DFT results

crystal & functional & remark & shortest adatom–Cu bond length at the global-minimum site [Å] & adatom z coordinate at its ground-state site, with the clean surface's topmost atom at z = 0 [Å] & Bader partial charge at the energetically preferred site [e] & adatom local spin magnetic moment, magnitude, by Hirshfeld analysis at the energetically most favourable site [μ_B] \\
\hline
a single Mo adatom on Cu(111) with Sn in a quarter of its top layer & r2SCAN+rVV10 & functionals disagree on its spin; the added element's arrangement is assumed & 2.59 & 1.34 & 0.42 & 3.65 \\